crystal & symmetry & system & method & formation enthalpy [eV] \\
\hline
magnesia & Fm-3m & neutral oxygen vacancy, 32-atom supercell, Mg-rich conditions & PBE & 1.24 \\
Nb1 Ru4 Ta1 Ti2 & P4/mmm & neutral titanium-on-niobium antisite defect, relative to the pure elements, supercell of 32 atoms & PBEsol & -1.29 \\